Simulation summary

ordered Ba0.5Sr0.5Pd2In [P-6m2, no. 187]; r2SCAN meta-GGA; Ba 5d PDOS at EF (states/eV/Ba atom): 0.50; Sr 4d PDOS at EF (states/eV/Sr atom): 0.37; Pd 4d PDOS at EF (states/eV/Pd atom): 0.20; In 5s PDOS at EF (states/eV/In atom): 0.053; In 5p PDOS at EF (states/eV/In atom): 0.69
VSbF10 [P-1, no. 2]; r2SCAN+rVV10; Sb NQCC (absolute value): 106 MHz; highest Sb NQR frequency: 29.7 MHz
TaMnCoAl [F-43m]; r2SCAN meta-GGA; shear modulus of elasticity: 146 GPa; modulus of elasticity: 360 GPa; Poisson's ratio: 0.24; density: 10.4 g/cm³; bulk modulus −V(∂P/∂V): 228 GPa; A^U: 0.00
PdPtAuZn [P4mm, no. 99]; r2SCAN meta-GGA; 4d-projected electron count per Pd site in the occupied bands: 9.5; band center ε_4d − EF of occupied Pd states: -2.54 eV; 5d-projected electron count per Pt site in the occupied bands: 9.3; band center ε_5d − EF of occupied Pt states: -2.87 eV; 5d-projected electron count per Au site in the occupied bands: 9.7; band center ε_5d − EF of occupied Au states: -4.04 eV
Tl2SnAs2O6 [P-3m1, no. 164]; r2SCAN+rVV10; ΔE(VB1–VB2): 0.00 eV
NaPdNp2S4 [Cmcm, no. 63]; r2SCAN meta-GGA; μ_0M_s: 0.45 T; electron spin polarisation at εF: 81 %
Y3AsTe2 [P-3m1, no. 164]; r2SCAN+rVV10; B0: 72 GPa
Zr3RhPt2ZnAl2 [Amm2, no. 38]; r2SCAN meta-GGA; plasma energy: 3.51 eV; root-mean-square Fermi velocity: 3.75 ×10⁵ m/s; electrical resistivity times electron MFP: 16.5 ×10⁻¹⁶ Ω m²; smallest principal plasma frequency: 2.03 eV; maximum Drude plasma frequency: 5.19 eV; resistivity × MFP along the best axis: 8.34 ×10⁻¹⁶ Ω m²
PdS2 [C2/m, no. 12]; r2SCAN+rVV10; electron effective mass along b: 0.34 m_e; me* (5° from [001]): 0.36 m_e; conduction-band effective mass 5° off the bc-plane normal: 1.6 m_e
CsBaMn2I8 [P-3, no. 147]; r2SCAN+U+rVV10; 5p-projected electron count per I site in the occupied bands: 5.5; band center ε_5p − EF of occupied I states: -1.39 eV
AuSnF6 [P-1, no. 2]; HSE06 hybrid DFT; computed band-gap energy: 3.12 eV
ordered ScHf2.5Zr2.5 [C2/m, no. 12]; r2SCAN meta-GGA; Re(ε) at 633 nm: -5.8; dielectric loss factor ε″ at 633 nm wavelength: 16